crystal  case  theory  remark  thermodynamic threshold energy at 0 K [eV]
the gas-phase dissociative ionization e⁻ + hfac → CF3CCHC(O)CF3 + O⁺ + 2 e⁻  parent molecule: the neutral radical of the hexafluoroacetylacetonato ligand  B2GP-PLYP-D3(BJ)//ωB97X-D3(BJ)  not checked against measurements  18.85
gas-phase dissociative electron attachment e⁻ + n-C3F7OCH3 → CF3CF2CF2OCH2 + H⁻  parent molecule: heptafluoropropyl methyl ether  ωB97M-V//ωB97X-D3(BJ)  not checked against measurements  3.52
dissociative electron attachment to gas-phase GaCl(NH2) forming NH2⁻ and GaCl  -  r²SCAN-D4//ωB97X-D3(BJ)  not checked against measurements  0.88
the gas-phase dissociative ionization e⁻ + CH3CHFCH3 → CH3CHFCH2 + H⁺ + 2 e⁻  parent molecule: 2-fluoropropane  B2GP-PLYP-D3(BJ)//ωB97X-D3(BJ)  this method's mean absolute error is over its lab check's limit  17.86
H-loss channel forming Co(CO)4⁻ in DEA to gaseous CoH(CO)4  -  B2GP-PLYP-D3(BJ)//ωB97X-D3(BJ)  not checked against measurements; the double hybrid and the other functionals disagree  -2.35
gas-phase dissociative ionization e⁻ + SiCpMe3 → SiMe3⁺ + Cp + 2 e⁻  -  r²SCAN-D4//ωB97X-D3(BJ)  not checked against measurements  9.26
gas-phase ion-pair formation e⁻ + GaMe2(tBu) → GaMe(tBu)⁺ + CH3⁻ + e⁻  -  B2GP-PLYP-D3(BJ)//ωB97X-D3(BJ)  not checked against measurements  8.87
gas-phase dissociative electron attachment e⁻ + SH(NMe2) → SH + NMe2⁻  -  ωB97M-V//ωB97X-D3(BJ)  not checked against measurements  2.07